## NaFeS₃ (No. 148)
PBEsol results
remark: without LO-TO splitting
top zone-centre optical mode: 437 1/cm